Simulation summary

| Crystal | Method | Remark | Result |
|---|---|---|---|
| CoH(PF3)4* → CoH(PF3)3* + PF3* on Co(0001) | harmonic transition-state theory on rev-vdW-DF2 | this method missed its lab check on barriers; it probably has a faster way to split; the saddle is mainly another motion than the bond's breaking | log10 of the forward rate coefficient in s⁻¹ at 200 °C 6.8; log10 of the forward rate coefficient in s⁻¹ at 300 °C 7.7; log10 of the forward rate coefficient in s⁻¹ at 400 °C 8.4; log10 of the reverse rate constant in s⁻¹ at 300 °C, per site at unit coverages -12.1; base-10 logarithm of the reactive sticking coefficient at 300 °C -5.4 |
| Al(CH3)* dissociation into Al* and CH3* on Rh(100) | harmonic transition-state theory on optB88-vdW//rev-vdW-DF2 | the same calculation in rev-vdW-DF2 missed its lab check on barriers | log10 of the forward rate coefficient in s⁻¹ at 200 °C 5.3; log10 of the forward rate coefficient in s⁻¹ at 300 °C 6.5; log10 of the forward rate coefficient in s⁻¹ at 400 °C 7.3; log10 of the reverse rate constant in s⁻¹ at 300 °C, per site at unit coverages 10.0 |
| reaction Al(CH3)2Cl2* → Al(CH3)Cl2* + CH3* on Al-terminated D0₂₃-ZrAl3(110) | harmonic transition-state theory on optB88-vdW//rev-vdW-DF2 | the same calculation in rev-vdW-DF2 missed its lab check on barriers; the saddle is mainly another motion than the bond's breaking; further bonds break past the saddle | log10 of the forward rate coefficient in s⁻¹ at 200 °C 7.3; log10 of the forward rate coefficient in s⁻¹ at 300 °C 8.3; log10 of the forward rate coefficient in s⁻¹ at 400 °C 8.9; log10 of the reverse rate constant in s⁻¹ at 300 °C, per site at unit coverages 5.2 |
| surface reaction CH2CHCCH_ads → CHCHCCH_ads + H_ads on tetragonal MoSi2(110) terminated by both Mo and Si atoms | harmonic transition-state theory on rev-vdW-DF2 | this method missed its lab check on barriers | log10 of the forward rate coefficient in s⁻¹ at 200 °C 8.5; log10 of the forward rate coefficient in s⁻¹ at 300 °C 9.4; log10 of the forward rate coefficient in s⁻¹ at 400 °C 10.0; log10 of the reverse rate constant in s⁻¹ at 300 °C, per site at unit coverages 8.7; base-10 logarithm of the reactive sticking coefficient at 300 °C 0.0 |